Simulation summary

Crystal; System; Theory; Remark; Lost infrared intensity, normalised to one cell and quoted for a single line of matching height [km/mol]
α-cristobalite SiO2(101) slab bearing 4.9 single silanols (≡Si-OH) per square nanometer of surface; loss peak (mostly the O-H stretch of OH bonded to Si) in the infrared difference spectrum (after less before, reacting groups only, field normal to the surface, 20 cm-1 line width) of the step O-SiMe3* + ZnEt2 → O-ZnEt* + SiMe3Et (earlier: SiMe3(NMe2) binds at O-H and loses NMe2 as HNMe2), 1.6 nm² supercell; r2SCAN+rVV10; "not checked against measurements; the product may have lower forms"; 31